Computed values

We ran AM05 on Ti2ZnGa (P4/mmm) and found that its calculated band gap is 0.00 eV.
When InN2Sc (Pmmn) (uniaxially strained by -1% along [001]) is calculated with r2SCAN meta-GGA, the calculated band gap is 2.24 eV.